{"compound": "orthorhombic zinc sulphate", "space_group": "Cmcm, no. 63", "method": "r2SCAN+rVV10", "hole self-trapping energy [eV]": 0.55, "depth of the self-trapped hole's level [eV]": 1.98}
{"compound": "Sr2BiTaO6", "space_group": "R3", "method": "DFT (r2SCAN)", "hole self-trapping energy [eV]": 0.51, "depth of the self-trapped hole's level [eV]": 1.43}
{"compound": "cubic lithium tungsten oxide", "space_group": "Fd-3m, no. 227", "method": "DFT (r2SCAN)", "hole self-trapping energy [eV]": 0.62, "depth of the self-trapped hole's level [eV]": 2.03}
{"compound": "ilmenite-type TlSbO3", "space_group": "R-3, no. 148", "method": "r2SCAN+rVV10", "hole self-trapping energy [eV]": 0.11, "depth of the self-trapped hole's level [eV]": 0.76}
{"compound": "monoclinic cadmium pyrophosphate", "space_group": "C2/m, no. 12", "method": "DFT (r2SCAN)", "hole self-trapping energy [eV]": 0.60, "depth of the self-trapped hole's level [eV]": 2.21}